According to SCAN, AlTi4N3 [P63/mmc] (remark: without LO-TO splitting) has a highest phonon wavenumber at q = 0 (without LO–TO splitting) of 614 cm⁻¹. In the lab, it shows a highest zone-centre phonon of 596 cm⁻¹ (highest Raman-active mode, E1g, Raman spectroscopy).